Simulation summary

Within r2SCAN+rVV10, Ta₂RuSi₂(100) surface (C2/m, no. 12) (8.6 Å film) is found to have a surface energy γ of 2.68 J m-2.
Within PBEsol, CaAg₂GeF₈(010) surface (Cmmm, no. 65) (3.8 Å film) is found to have a surface energy γ of 0.07 J m-2.
Ru₂CoNi₂Al₃(11-20) surface (R3m, no. 160) (10.2 Å film) was studied in PBEsol, where its surface energy γ equals 2.27 J m-2.
Within mBEEF, Ti₃Te(111) surface (Pm-3m, no. 221) (14.1 Å film) (remark: doubtful: it includes the strain energy of another functional's geometry) is found to have a surface energy γ of 1.28 J m-2.
Within vdW-DF-C09, the (001) facet of potassium hexabromoosmate(IV) (C2/m, no. 12) (5.9 Å film) (remark: doubtful: it includes the strain energy of another functional's geometry) is found to have a surface energy γ of 0.20 J m-2.
Within r²SCAN, NaMg₂AlSe₄(100) surface (I-42m, no. 121) (12.6 Å film) is found to have a surface energy γ of 0.66 J m-2.
Within HSE06, TaNb₄(001) surface (I4/m, no. 87) (4.9 Å film) (remark: doubtful: it includes the strain energy of another functional's geometry) is found to have a surface energy γ of 2.39 J m-2.
SrPd₂Al(11-20) surface (R-3m, no. 166) (8.7 Å film) was studied in HSE06 (remark: doubtful: it includes the strain energy of another functional's geometry), where its surface energy γ equals 1.00 J m-2.
ZrNi₅B₂(100) surface (Immm, no. 71) (8.4 Å film) was studied in HSE06 (remark: doubtful: it includes the strain energy of another functional's geometry), where its surface energy γ equals 2.45 J m-2.
Within r2SCAN+SOC, Ir₂AuZn₃(110) surface (P4/mmm, no. 123) (4.4 Å film) (remark: doubtful: it includes the strain energy of another functional's geometry) is found to have a surface energy γ of 1.55 J m-2.
potassium cyanide(001) surface (Pmmn, no. 59) (21.1 Å film) was studied in LDA, where its surface energy γ equals 0.46 J m-2.
Within r²SCAN, the (11-20) surface of ScMoO2 (R-3m) (6.0 Å film) is found to have a surface energy γ of 0.37 J m-2.
Within r²SCAN, Ca₂Bi₃(110) surface (C2/m, no. 12) (12.0 Å film) is found to have a surface energy γ of 0.41 J m-2.
Within PBEsol, HfTi₂Ga₂(100) surface (P4/mbm, no. 127) (14.4 Å film) is found to have a surface energy γ of 2.25 J m-2.
Within PET-OMat-S (machine-learned potential), BaMg₂As₂(100) surface (I4/mmm, no. 139) (4.3 Å film) is found to have a surface energy γ of 0.52 J m-2.
V₂CrMn(110) surface (Fm-3m, no. 225) (6.1 Å film) was studied in PBEsol, where its surface energy γ equals 3.48 J m-2.
Within PBEsol, TiPt(001) surface (Pnma, no. 62) (5.4 Å film) is found to have a surface energy γ of 2.09 J m-2.
Within HSE06, TiPdSi(10-10) surface (P-62m, no. 189) (14.7 Å film) (remark: doubtful: it includes the strain energy of another functional's geometry) is found to have a surface energy γ of 2.14 J m-2.
Ti₂Se(100) surface (C2/m, no. 12) (13.7 Å film) was studied in HSE06 (remark: doubtful: it includes the strain energy of another functional's geometry), where its surface energy γ equals 1.02 J m-2.
Within r²SCAN, the (001) surface of Ta2WMo8 (C2/m) (13.6 Å film) is found to have a surface energy γ of 3.54 J m-2.
The (110) surface of Y5PtTe4 (I4/mmm) (8.9 Å film) was studied in vdW-DF-cx (remark: doubtful: it includes the strain energy of another functional's geometry), where its surface energy γ equals 0.75 J m-2.
CaMg₃(10-10) surface (P6₃/mmc, no. 194) (11.7 Å film) was studied in optB88-vdW (remark: doubtful: it includes the strain energy of another functional's geometry), where its surface energy γ equals 0.66 J m-2.
The (010) surface of IrPtGe2 (P21/m) (7.4 Å film) was studied in r²SCAN, where its surface energy γ equals 1.62 J m-2.
Within PBEsol, protactinium tetrachloride(001) surface (I4₁/amd, no. 141) (9.4 Å film) is found to have a surface energy γ of 0.15 J m-2.
Within HSE06, PtAuGa₂(110) surface (Pmc2₁, no. 26) (9.3 Å film) (remark: doubtful: it includes the strain energy of another functional's geometry) is found to have a surface energy γ of 1.00 J m-2.
Within EAM (force field), MgAgCu₂(100) surface (I4/mmm, no. 139) (5.8 Å film) is found to have a surface energy γ of 0.92 J m-2.
Within PET-OMat-S (machine-learned potential), Ta₈Pt(100) surface (I4/mmm, no. 139) (14.4 Å film) is found to have a surface energy γ of 3.00 J m-2.
Within r²SCAN, lithium ozonide(100) surface (Imm2, no. 44) (8.2 Å film) is found to have a surface energy γ of 0.38 J m-2.
Within LDA, iron dinitride(010) surface (Pnnm, no. 58) (11.4 Å film) (remark: doubtful: it includes the strain energy of another functional's geometry) is found to have a surface energy γ of 1.37 J m-2.
BaInTeO₆(11-20) surface (P312, no. 149) (5.5 Å film) was studied in HISS (remark: doubtful: it includes the strain energy of another functional's geometry), where its surface energy γ equals 0.89 J m-2.
SrLaCu₂Sb₂(11-20) surface (P-3m1, no. 164) (8.8 Å film) was studied in LDA (remark: doubtful: it includes the strain energy of another functional's geometry), where its surface energy γ equals 1.08 J m-2.
Within MACE-MPA-0 (machine-learned potential), HfZrRuRh(110) surface (F-43m, no. 216) (6.9 Å film) is found to have a surface energy γ of 1.65 J m-2.